First-principles data

According to GGA-PBEsol, the CsCl-type NiAl Σ3 (112)[11̄0] symmetric tilt boundary with Ti replacing Ni (1.24 solute atoms/nm²) (remark: not checked against measurements) has a most-stable-site segregation energy, bulk NiAl same-site reference, negative when bound of -0.67 eV.